First-principles data

Q: What does DFT (LDA) give for a neutral selenium interstitial (Se_i) in HgCd5S4Se2 [P3m1, trigonal] (36-atom simulation cell, with respect to the elemental phases) (remark: doubtful: it includes the strain energy of another functional's geometry)?
A: The ΔE_f is 1.1 eV.

Q: What does hybrid DFT (HSE06) give for Al4GaAg3Sr2 [P-4m2, tetragonal]?
A: The elastic stiffness constant C33 is 83.90 GPa, the elastic stiffness constant C44 is 29.07 GPa and the ν (Hill average) is 0.310.

Q: What does r2SCAN+D3(BJ) give for a sheet of TiSnSe4 [C2/m] (2 layers)?
A: The calculated E_g is 0.0 eV.

Task: estimate the DFT (r2SCAN) result for neutral interstitial hydrogen (H_i) in CuRu6Ta5 [Immm, orthorhombic] (24-atom simulation cell).
Answer: maximum host-atom displacement Δr_max 0.246 Å

Task: estimate the DFT (r2SCAN) result for a neutral tantalum interstitial (Ta_i) in AlTa2C [R3m, rhombohedral] (28-atom simulation cell, with respect to the elemental phases) (remark: doubtful: the cell, or its vacuum, may be too small for this result).
Answer: ΔE_f 3.0 eV

Task: estimate the hybrid DFT (HSE06) result for the (010) facet of Sc2SbBi [Pbcm, orthorhombic] (film 7.2 angstroms in thickness).
Answer: average DOS within approximately ±0.2 eV of the Fermi level 0.065 states/eV per atom

Task: estimate the hybrid DFT (HSE06) result for FeTlKRbO4 [I-4, tetragonal] (remark: not the ground state).
Answer: calculated E_g 2.2 eV

Task: estimate the SevenNet-0 (machine-learned potential) result for BiLaKCsSe4 [P2/m, monoclinic].
Answer: average volume per atom 35 Å³/atom

Q: What does rev-vdW-DF2 give for a sheet of WMo2Se6 [Cm] (2 layers) (remark: doubtful)?
A: The IP is 5.3 eV.

Task: estimate the DFT (LDA) result for SnAsSe3 [R3m, rhombohedral].
Answer: average DOS within approximately ±0.2 eV of the Fermi level 0.502 states/eV per atom

Task: estimate the hybrid DFT (HSE06) result for Cu3TaSSe3 [R3m] (remark: doubtful: it includes the strain energy of another functional's geometry).
Answer: E_f -0.7 eV/atom

Task: estimate the DFT (r2SCAN) result for Ir5Mg2B2As [P4/mbm, tetragonal].
Answer: average DOS within approximately ±0.4 eV of the Fermi level 0.249 states/eV per atom